We ran r2SCAN on a single chromium impurity atom in Nb4N5 [I4/m] and found that its enthalpy of solution of Cr substituting for Nb is -1.27 eV, its E_sol(Cr_Nb) at the solubility limit is 0.37 eV, its relaxation volume of Cr on the Nb site is -2.4 Å³ and its E_b(Cr_Nb–vacancy) is -0.01 eV.